{"formula": "CeCo12B6", "sg": "No. 166", "xc": "r2SCAN", "remark": "doubtful", "average DOS within approximately ±0.4 eV of the Fermi level [states/eV per atom]": 0.730, "spin polarization near EF [%]": -39.54, "highest spin magnetic moment among all atomic sites [μ_B]": 1.261}
{"formula": "PuFe3B2", "sg": "No. 191", "case": "La-on-Pu substitution, x_La = 16.7%", "xc": "PBEsol", "remark": "doubtful", "average DOS within approximately ±0.4 eV of the Fermi level [states/eV per atom]": 1.230, "spin polarization near EF [%]": 60.75, "net spin magnetization integrated over the cell [μ_B]": 12.83, "highest spin magnetic moment among all atomic sites [μ_B]": 4.130}
{"formula": "DyRh2Si2", "sg": "No. 139", "case": "Zr-on-Dy substitution, substituted fraction x = 1/5", "xc": "r2SCAN", "average DOS within approximately ±0.4 eV of the Fermi level [states/eV per atom]": 0.545, "spin polarization near EF [%]": -30.17, "net spin magnetization integrated over the cell [μ_B]": 19.44, "highest spin magnetic moment among all atomic sites [μ_B]": 4.701}
{"formula": "B2 MnPd", "sg": "Pm-3m", "case": "Fe substituting for Mn, 1 in 16", "xc": "r2SCAN", "average DOS within approximately ±0.4 eV of the Fermi level [states/eV per atom]": 0.524, "spin polarization near EF [%]": 9.68, "highest spin magnetic moment among all atomic sites [μ_B]": 4.297}